Calculated properties

Calculations on the V_Si–C_Si complex in β-SiC (3C polytype, charge -1, spin 3/2, about Cs symmetry) with DFT-HSE06 yield a spin population summed over all C atoms of 2.87 electrons and a spin population summed over all Si atoms of 0.13 electrons.
Calculations on the Mg_C–Ge_C complex in diamond (C) (charge +1, spin 1/2, about Cs symmetry) with PBEsol on HSE06 geometries yield a spin population summed over all C atoms of 0.97 electrons, a spin population summed over all Ge atoms of 0.01 electrons and a spin population summed over all Mg atoms of 0.03 electrons.
Calculations on the Ta_Hf–C_O complex in ferroelectric orthorhombic HfO2 (charge 0, spin 1/2, on the O site with 3 Hf at a mean 2.10 Å, about C1 symmetry) with DD-PBE0 on HSE06 geometries (remark: this charge is never the stable one; the electron may be partly the host's own) yield a spin population summed over all C atoms of 0.67 electrons, a spin population summed over all Hf atoms of 0.02 electrons, a spin population summed over all O atoms of 0.23 electrons and a spin population summed over all Ta atoms of 0.08 electrons.